Computed values

## Mn-Ni compound MnNi2 in Cmmm, elements: metals
DFT (r2SCAN) results
lowest energy change on exchanging the positions of two dissimilar atoms: 0.43 eV

## Mn-Ni-Al compound MnNiAl2 in P4/mmm
DFT (r2SCAN) results
lowest energy change on exchanging the positions of two dissimilar atoms: 0.86 eV

## Tb-Cu-Al compound TbCu4Al8 in I4/mmm
DFT (r2SCAN) results
lowest energy change on exchanging the positions of two dissimilar atoms: 0.49 eV

## α-Si2Th
DFT (r2SCAN) results
lowest energy change on exchanging the positions of two dissimilar atoms: 5.89 eV

## nickel vanadium oxide (Ni3V2O8) in Cmce, elements: metals
r2SCAN+U results
lowest energy change on exchanging the positions of two dissimilar atoms: 3.30 eV

## copper cadmium gallium selenide (CuCd2GaSe4) in I-42m
DFT (r2SCAN) results
lowest energy change on exchanging the positions of two dissimilar atoms: 0.12 eV

## VRh in Cmmm
DFT (r2SCAN) results
lowest energy change on exchanging the positions of two dissimilar atoms: 1.62 eV

## Y-Ru-Zn compound Y2RuZn4 in P4/nmm
DFT (r2SCAN) results
lowest energy change on exchanging the positions of two dissimilar atoms: 1.65 eV